First-principles data

Within r²SCAN, NaNpO(PO4) (C2/c) is found to have an effective density of valence states at 300 K of 2.6e+20 per cm³, a distance to the next valence band of its spin of 0.12 eV and a distance to the valence top of the other spin of 2.27 eV.
Within r²SCAN, gadolinium silver sulfide (Gd5AgS8) (I-4) is found to have an effective density of valence states at 300 K of 7.3e+19 per cm³, a distance to the next valence band of its spin of 0.62 eV and a distance to the valence top of the other spin of 0.01 eV.